Computed values

ordered GaP0.375As0.625 (Amm2) by DFT (r2SCAN) -> mh* (harmonic average over directions) 0.185 m_0
CdZn5S6 (P3m1), at 1 GPa by PBE+D3(BJ) -> mh* (harmonic average over directions) 0.609 m_0
RbLuPI (R3m), at 4 GPa by DFT (PBE) (remark: doubtful) -> mh* (harmonic average over directions) 0.850 m_0
In3ScN4 (P3m1) by DFT (PBEsol) -> mh* (harmonic average over directions) 0.312 m_0, Hill shear modulus 51.11 GPa, Hill Young's modulus EH 136.6 GPa, single-crystal elastic constant C11 220.1 GPa, single-crystal elastic constant C12 114.7 GPa
corundum-type In2O3 (R-3c) by PW91 (remark: doubtful) -> mh* (harmonic average over directions) 1.679 m_0
NaPF6 (Fm-3m) by GLLB-SC (remark: doubtful) -> mh* (harmonic average over directions) 8.252 m_0
cubic AlLaO3, +3% strain along the [110] axis, no transverse cell relaxation by DFT (PBE) -> mh* (harmonic average over directions) 0.937 m_0, energy difference ΔE with respect to the unstrained lattice 10.57 meV per atom, uniaxial stress σ (positive in tension) 10.25 GPa
ordered Sc0.5In0.5N (Cm), -2.4% uniaxial deformation along [100] by DFT (PBEsol) -> mh* (harmonic average over directions) 0.870 m_0, energy difference ΔE with respect to the unstrained lattice 5.862 meV per atom, uniaxial stress σ (positive in tension) -6.602 GPa